{"compound": "Ti3N4", "space_group": "Pnma", "method": "PBEsol", "volume per atom [Å^3/atom]": 9.8}